[ωB97X-D3(BJ)] gaseous SeMeBr, name: bromo(methyl)selenium: zero point energy (ZPE) = 1.049 eV, smallest harmonic wavenumber = 178 cm-1, highest normal-mode frequency (harmonic) = 3200 cm-1
[ωB97X-D3(BJ)] gaseous TMDSO⁺, doublet, cation of: 1,1,3,3-tetramethyldisiloxane: zero point energy (ZPE) = 4.578 eV
[ωB97X-D3(BJ)] gaseous InCl3(thf)⁻, doublet, in loosely held pieces, anion of: trichloro(tetrahydrofuran)indium: zero point energy (ZPE) = 3.308 eV
[ωB97X-D3(BJ)] gaseous HfF3⁺, singlet, cation of: hafnium trifluoride: zero point energy (ZPE) = 0.167 eV
[ωB97X-D3(BJ)] gaseous SiCl2(PH3), name: dichloro(phosphine)silicon: zero point energy (ZPE) = 0.840 eV, smallest harmonic wavenumber = 83 cm-1, highest normal-mode frequency (harmonic) = 2545 cm-1
[ωB97X-D3(BJ)] gaseous TaF3(NH2), name: amidotrifluorotantalum: zero point energy (ZPE) = 0.840 eV, smallest harmonic wavenumber = 110 cm-1, highest normal-mode frequency (harmonic) = 3662 cm-1
[ωB97X-D3(BJ)] gaseous BCl2(NHMe)⁻, doublet, anion of: dichloro(methylamino)borane (remark: the ion is at best metastable): zero point energy (ZPE) = 1.629 eV
[ωB97X-D3(BJ)] gaseous GeH2(OMe), name: dihydrido(methoxo)germanium: zero point energy (ZPE) = 1.537 eV, smallest harmonic wavenumber = 107 cm-1, highest normal-mode frequency (harmonic) = 3124 cm-1
[ωB97X-D3(BJ)] gaseous InOBr⁻, doublet, anion of: bromooxoindium: zero point energy (ZPE) = 0.048 eV
[ωB97X-D3(BJ)] gaseous Ir(allyl)(CO)3⁺, doublet, cation of: (allyl)tricarbonyliridium: zero point energy (ZPE) = 2.645 eV
[ωB97X-D3(BJ)] gaseous InMe2(CH2SiMe3)⁺, doublet, cation of: dimethyl(trimethylsilylmethyl)indium: zero point energy (ZPE) = 5.690 eV
[ωB97X-D3(BJ)] gaseous AsH2(OiPr)⁻, doublet, anion of: isopropoxyarsine (remark: the ion is at best metastable): zero point energy (ZPE) = 2.997 eV
[ωB97X-D3(BJ)] gaseous SnCl3(OAc)⁻, doublet, anion of: (acetato)trichlorotin: zero point energy (ZPE) = 1.478 eV
[ωB97X-D3(BJ)] gaseous Al(NMe2)2⁺, singlet, cation of: bis(dimethylamido)aluminium: zero point energy (ZPE) = 4.530 eV
[ωB97X-D3(BJ)] gaseous WMe6⁻, doublet, anion of: hexamethyltungsten: zero point energy (ZPE) = 5.807 eV
[ωB97X-D3(BJ)] gaseous Ca(OH)2⁺, doublet, cation of: dihydroxocalcium: zero point energy (ZPE) = 0.655 eV, smallest harmonic wavenumber = 88 cm-1, highest normal-mode frequency (harmonic) = 3901 cm-1
[ωB97X-D3(BJ)] gaseous Si(nPr)F2⁻, singlet, anion of: difluoro(propyl)silicon: zero point energy (ZPE) = 2.672 eV
[ωB97X-D3(BJ)] gaseous IrCp(CO)(PMe3)⁻, doublet, anion of: carbonyl(cyclopentadienyl)(trimethylphosphine)iridium (remark: the ion is at best metastable): zero point energy (ZPE) = 5.577 eV
[ωB97X-D3(BJ)] gaseous GeCl4(NH3)⁻, doublet, in loosely held pieces, anion of: amminetetrachlorogermanium: zero point energy (ZPE) = 1.109 eV
[ωB97X-D3(BJ)] gaseous RhO2⁻, singlet, anion of: rhodium dioxide: zero point energy (ZPE) = 0.129 eV
[ωB97X-D3(BJ)] gaseous ReBr4⁻, quintet, anion of: rhenium tetrabromide: zero point energy (ZPE) = 0.082 eV, smallest harmonic wavenumber = 24 cm-1, highest normal-mode frequency (harmonic) = 254 cm-1
[ωB97X-D3(BJ)] gaseous VO(OMe)⁻, quartet, anion of: methoxooxovanadium: zero point energy (ZPE) = 1.165 eV, smallest harmonic wavenumber = 47 cm-1, highest normal-mode frequency (harmonic) = 2969 cm-1
[ωB97X-D3(BJ)] gaseous WF5(OEt)⁺, doublet, cation of: ethoxopentafluorotungsten (remark: the ion is at best metastable): zero point energy (ZPE) = 2.208 eV
[ωB97X-D3(BJ)] gaseous SiH2(CF3)⁻, singlet, anion of: dihydrido(trifluoromethyl)silicon: zero point energy (ZPE) = 0.766 eV, smallest harmonic wavenumber = 162 cm-1, highest normal-mode frequency (harmonic) = 1995 cm-1